According to HSE06 hybrid DFT, V_O near the orthorhombic HfO2(100)/amorphous Al2O3 interface (1.9 Å into the amorphous Al2O3 from interface 2, at a site bonded to 3 Al) (remark: one site in one model; shallow levels aren't counted; a lower structure may be missing) has a stable charge with the Fermi level at the VBM of orthorhombic HfO2 of 2 e and a stable charge with the Fermi level at the CBM of orthorhombic HfO2 of 0.00 e.

At the HSE06 hybrid DFT level, H_i near the o-HfO2(100)/a-SiO2 interface (6.4 Å into the amorphous SiO2 from interface 1, bonded to 1 O at charge +1, bonded to 1 Si at charge -1) (remark: one site in one model; shallow levels aren't counted; its depth differs with its charge) shows a stable charge with the Fermi level at the VBM of orthorhombic HfO2 of 1 e and a stable charge with the Fermi level at the CBM of orthorhombic HfO2 of -1 e.